DFT results

ML molybdenum diselenide/Be0.9Ba0.1O0.86N0.1 interface; r2SCAN with hybrid band edges (remark: a learned potential made the glass; this method failed its lab check); electron tunneling barrier: 3.432 eV; hole tunneling barrier: 1.429 eV
Pmc21 AlGaN2(100) [wurtzite (11-20)] covered by Fd-3m magnesium aluminate (111); r2SCAN+rVV10 with HSE06 band edges; valence band offset (film relative to the substrate): -0.98 eV; conduction band offset (film relative to the substrate): 1.90 eV
F-43m ZnTe(110) on C2/m Al2O3(100); r2SCAN+rVV10; work of interfacial separation: 0.21 J/m2; shortest interatomic distance across the interface: 3.27 Å; interface dipole potential step ΔV: -0.10 eV
ML gallium telluride on a rhenium(10-10) electrode; r2SCAN+rVV10 with HSE06 band edges (remark: the sheet didn't stay whole; this method failed a lab check: a barrier's change between two contacts, against spectra); φBn: 0.906 eV; φBp: 1.216 eV